Simulation summary

crystal, symmetry, case, theory, EA [eV]
HgAg2SiSeTe3, Cm, "(010)-oriented surface, 8.8 Å thick film", HSE06, 3.90
BaGeP2, I-42d, "(110)-oriented surface, 5.1 Å thick film", r2SCAN+SOC, 2.86